Hf2RhZn (Fm-3m) by HSE06 -> softest optical mode frequency at q = 0 (negative if unstable) 59.23 cm⁻¹